orthorhombic MgInAlO4 (Imma, no. 74), (001) biaxial strain, ε = -0.75% / GGA-PBEsol / hole eff. mass (directional harmonic avg.) 1.431 m₀ / strain energy Es 0.948 meV/atom / avg. in-plane stress (+ = tension) -1.605 GPa
WC-type chromium monocarbide / LDA (VWN) / calculated band-gap energy 0.0 eV
orthorhombic Ta2TiVC4 (Pmmm, no. 47) / GGA-PBEsol / lattice parameter along the a axis 3.075 angstrom / unit-cell edge length b 4.344 angstrom / length of lattice vector c 6.154 angstrom / crystal density 10.28 g/cm^3 / average nearest-neighbor distance ⟨dNN⟩ 2.165 angstrom / shortest C–X distance (X in the first shell) 2.162 angstrom
monoclinic ordered W0.125Mo0.875N (Cm, no. 8) / r²SCAN / shortest Mo–X distance (X in the first shell) 2.114 angstrom / longest Mo–neighbour distance in the first coordination sphere 2.264 angstrom